CoCu5 in P4/mmm, +0.75% uniaxial strain along [001] by TASK → calculated bandgap energy 0.00 eV
orthorhombic BrClCuLi4N in Imm2 by evGW@r2SCAN → calculated bandgap energy 2.74 eV